Computed values

compound; symmetry; system; theory; remark; result
HfNb3Co8Ru4; Pm-3m; -; rMS-RPBEl; -; "density of electronic states g(E) within roughly 0.4 eV on either side of the Fermi level 1.096 states/eV per atom; spin polarization near the Fermi level -23.36 %; largest atomic spin magnetic moment 1.539 Bohr magnetons"
Mg4La2NdPd4; Immm; with the lattice vectors of Mg4La2NdAg4; DFT-PBEsol; doubtful: the run may have ended in a false, metastable or unconverged electronic or spin state; "density of electronic states g(E) within roughly 0.4 eV on either side of the Fermi level 1.447 states/eV per atom; spin polarization near the Fermi level 57.93 %"
Hf5PbSe8; C2/m; biaxially strained by -2% in the (100) plane; rVV10; -; "density of electronic states g(E) within roughly 0.4 eV on either side of the Fermi level 0.450 states/eV per atom; strain-induced change in total energy 7.663 meV per atom; average in-plane normal stress (+ tensile, − compressive) -2.713 GPa"
Nb2Se5; Pmma; -; DFT-PBEsol; -; density of electronic states g(E) within roughly 0.4 eV on either side of the Fermi level 0.724 states/eV per atom